Simulation summary

K₂US₃ (space group C2/m) was studied in r2SCAN+rVV10, where its shortest U–S distance equals 2.73 angstrom and its shortest K–S distance equals 3.02 angstrom.
Within r2SCAN, Hf4Co2Zn5 (space group P2/m) is found to have a nearest-neighbour Zn–Zn distance of 2.49 angstrom, a shortest Hf–Co distance of 2.51 angstrom and a shortest Co–Zn distance of 2.55 angstrom.
PdAg (space group P-6m2, #187) was studied in r2SCAN, where its nearest-neighbour Ag–Ag distance equals 2.82 angstrom and its nearest-neighbour Pd–Pd distance equals 2.82 angstrom.
RbMgScSe₃ (space group P2₁/m) was studied in r2SCAN+rVV10, where its shortest Mg–Se distance equals 2.49 angstrom, its shortest Sc–Se distance equals 2.62 angstrom and its shortest Rb–Se distance equals 3.40 angstrom.
C$_{17}$H$_{16}$N$_4$O$_2$ (space group P-1, #2) was studied in r2SCAN+rVV10, where its shortest H–N distance equals 1.01 angstrom, its shortest C–H distance equals 1.08 angstrom, its shortest C–N distance equals 1.32 angstrom, its shortest C–O distance equals 1.33 angstrom and its nearest-neighbour C–C distance equals 1.39 angstrom.
Within r2SCAN, FeNi$_{12}$Al$_3$ (space group P4/mmm, #123) is found to have a shortest Fe–Ni distance of 2.47 angstrom, a nearest-neighbour Ni–Ni distance of 2.47 angstrom and a shortest Ni–Al distance of 2.49 angstrom.
Gd$_3$OsAl$_3$Ge$_2$ (space group P-62m, #189) was studied in r2SCAN, where its shortest Os–Al distance equals 2.65 angstrom, its shortest Al–Ge distance equals 2.81 angstrom and its shortest Gd–Os distance equals 2.91 angstrom.
Sc$_3$CoPt (space group P-1, #2) was studied in r2SCAN, where its shortest Sc–Co distance equals 2.58 angstrom and its shortest Sc–Pt distance equals 2.68 angstrom.
RbGaMo$_2$O$_8$ (space group P-3m1, #164) was studied in r2SCAN, where its shortest Mo–O distance equals 1.72 angstrom, its shortest Ga–O distance equals 1.95 angstrom and its shortest Rb–O distance equals 3.02 angstrom.
Within r2SCAN+rVV10, Fr$_2$LaInCl$_6$ (space group Fm-3m, #225) is found to have a shortest La–Cl distance of 2.76 angstrom, a shortest In–Cl distance of 2.99 angstrom and a shortest Fr–Cl distance of 4.07 angstrom.
MgNiZn$_2$ (space group I4/mmm, #139) was studied in r2SCAN, where its shortest Mg–Ni distance equals 2.62 angstrom and its nearest-neighbour Zn–Zn distance equals 2.62 angstrom.
Within r2SCAN+rVV10, FrVTe2 (space group C2/c) is found to have a shortest V–Te distance of 2.60 angstrom and a shortest Fr–Te distance of 3.95 angstrom.